CoGa2O4 (Fd-3m): theory against experiment

Static dielectric constant
- expt.: 9.2 (spinel, single crystal, 0.2-9.2 GHz)
- calculated, r2SCAN+U, with HSE06's ε∞: 10.4

Band gap
- expt.: 3.55 eV (optical gap, spinel, single crystal, pseudo-direct, optical absorption)
- calculated, r2SCAN+U: 2.64 eV
- calculated, revPBE: 0.76 eV
- calculated, vdW-DF-cx: 0.62 eV
- calculated, MS2: 1.35 eV
- calculated, DFT-r2SCAN: 1.73 eV
- calculated, r2SCANh: 2.90 eV
- calculated, DFT-PBE: 0.78 eV
- calculated, r2SCAN+U+rVV10: 2.62 eV
- calculated, rSCAN: 1.25 eV
- calculated, DFT-HSE06: 3.57 eV
- calculated, DFT-PBEsol: 0.45 eV

Lattice constant a
- expt.: 8.307 Å (partly inverse spinel, inversion parameter 0.45)
- expt.: 8.321 Å (spinel, quenched from 1273 K, X-ray diffraction)
- expt.: 8.326 Å (spinel, single crystal)
- expt.: 8.324 Å (spinel, quenched from 1073 K, X-ray diffraction)
- calculated, DFT-PBE: 8.448 Å
- calculated, PBE+U: 8.462 Å
- calculated, DFT-PBEsol: 8.334 Å